Computed values

Q: What does r2SCAN give for GaZn$_2$Sc (Cmc2$_1$)?
A: The E$_{form}$ is -0.40 eV/atom.

Q: What does r²SCAN+rVV10 give for Ir$_2$TiO$_7$ (P2$_1$/c)?
A: The calculated E$_g$ is 0.00 eV.

Q: What does G0W0 with the Bethe-Salpeter equation (from r²SCAN) give for NbHfMgLiO$_6$ (R3) (remark: estimated for the indirect exciton, with the direct one at 4.93 eV)?
A: The calculated G0W0+BSE optical gap is 4.82 eV.

Task: estimate the r²SCAN+U result for Cu$_2$O$_5$S (C2/c).
Answer: rigidity modulus 38 GPa and tensile modulus 103 GPa

Q: What does r2SCAN give for CrAs (P4/nmm) (remark: the magnetic order is undecided)?
A: The maximum on-site magnetic moment is 3.02 μ_B, the magnetisation μ$_{0M}$ is 0.00 T, the absolute spin polarisation at the Fermi level is 0.00 % and the energy advantage of parallel spin alignment over the best alternative arrangement is -1 meV per magnetic atom.
In the lab, CrAs (MnP type, Pnma) shows an ordered moment of 1.67 μB (for Cr, double helix). In the lab, CrAs (zincblende, F-43m) shows a saturation magnetisation of 0.704 T.

Task: estimate the r²SCAN+U result for CoPtGa2O6 (Pcca) (remark: the magnetic order is undecided).
Answer: magnetic moment per atom 0.00 μB per atom

Task: estimate the r2SCAN result for Mn$_4$MoTi (F-43m).
Answer: maximum on-site magnetic moment 2.90 μ_B, magnetisation μ$_{0M}$ 0.00 T and absolute spin polarisation at the Fermi level 0.00 %

Task: estimate the optB86b-vdW result for As2TeS2 (Cc).
Answer: cell volume per atom 27.6 Å³ per atom

Task: estimate the the RPA on formation and cohesion (on r²SCAN's orbitals) result for SF$_2$ (P4$_2$/mnm).
Answer: energy of formation from the elements within the RPA -0.48 eV/atom and RPA cohesive energy 1.88 eV/atom

Q: What does r²SCAN+rVV10 give for V$_4$SiAs$_4$ (Pmc2$_1$)?
A: The theoretical density is 6.36 g/cm³, the energy relative to competing phases is 41 meV/atom, the cohesion energy is 4.66 eV/atom and the DOS at the Fermi level is 0.20 per eV per atom.

Q: What does r2SCAN give for Cr$_5$Ge (P-3m1)?
A: The cell volume per atom is 13.6 Å³ per atom.

Task: estimate the r2SCAN result for NbGdSiN$_4$ (Cc).
Answer: E$_{form}$ -1.36 eV/atom

Q: What does r2SCAN give for Zn2In2NbN5 (P1)?
A: The magnetic moment per atom is 0.00 μB per atom.

Task: estimate the HSE06 result for Sr2CrMn2P2O2 (I4/mmm).
Answer: calculated E$_g$ 1.26 eV

Q: What does PBEsol+U+V (U and V by linear response) give for Fe$_2$O$_5$P (C2/c) (element: Fe)?
A: The highest PBEsol+U+V on-site magnetic moment is 3.94 μ_B.

Q: What does r2SCAN give for Ta$_3$N$_4$ (I-43d)?
A: The cell volume per atom is 9.8 Å³ per atom.